RbCu(OH)4 (space group #38) by r2SCAN+rVV10 → density 3.34 g/cm³, energy above competing phases 19 meV/atom, cohesive energy 3.68 eV/atom